Computed values

Crystal & Case & Method & Remark & Mean polar off-centring of titanium along the a axis [Å] & b component of the average Ti polar displacement [Å] & avg. Ti polar shift ∥ c [Å] \\
\hline
In-doped rutile TiO2 with 2 In replacing Ti and 2 interstitial H per 8 formula units & lowest arrangement found, stress-free, space group Pm, the ideal rutile cell's axes a ≤ b & r²SCAN+rVV10 & not checked against measurements; another form of the cell is lower in this method; undoped rutile TiO2 comes out much too soft; includes local shifts around the defects & 0.003 & 0.050 & 0.000 \\
rutile-phase TiO2 with 1 zinc substituted for titanium and 1 interstitial zinc for every 8 formula units & lowest arrangement found, stress-free, space group P1, the ideal rutile cell's axes a ≤ b & PBEsol & not checked against measurements; functionals give different forms of the rutile cell; functionals disagree on whether it's polar; undoped rutile TiO2 comes out much too soft; includes local shifts around the defects & 0.059 & 0.062 & 0.017 \\
Ruddlesden-Popper Sr4Ti3O10 with 2 Sr replaced by Ba per 2 formula units & lowest arrangement found, stress-free, space group Cm, the ideal Ruddlesden-Popper cell's axes a ≤ b & r²SCAN+rVV10 & not checked against measurements; functionals disagree on whether it's polar; includes local shifts around the defects & 0.012 & 0.012 & 0.004 \\
perovskite PbTiO3 with 6 Zr for Ti in 8 formula units & one quasi-random cell, stress-free, space group Cc, pseudocubic axes a ≤ b ≤ c & PBEsol & not checked against measurements; includes local shifts around the defects & 0.139 & 0.139 & 0.245 \\
perovskite CaTiO3 with 1 La_Ca and 1 Li_Ca substitutions in 8 formula units & lowest arrangement found, stress-free, space group Pm, pseudocubic axes a ≤ b ≤ c & PBEsol & not checked against measurements; the perovskite cell's tilts and polarity may come from its cation order; includes local shifts around the defects & 0.000 & 0.043 & 0.104 \\